Ta₃SnS₆ (P6₃/mcm), neutral Ta-site vacancy (site 2 of 2), 40-atom simulation cell, with respect to the elemental phases; PET-OMAD-S (machine-learned potential); ΔEf: 4.95 eV
AgCuPO₄ (P2₁/c), neutral Cu-site vacancy, 28-atom simulation cell, with respect to the elemental phases; GGA-PBEsol (remark: doubtful: the cells may be in different spin or electronic states, so their differences needn't come from the stated change); ΔEf: 1.19 eV
W₂AuAl₅ (P4/mmm), neutral Au-site vacancy, 32-atom simulation cell, with respect to the elemental phases; PET-OMAD-S (machine-learned potential); ΔEf: 1.15 eV
ordered GeS₀.₅Se₀.₅, neutral Ge-site vacancy (next to 2 S and 1 Se) in a sheet, 32-atom simulation cell, with respect to the elemental phases; GGA-PBE; ΔEf: 1.07 eV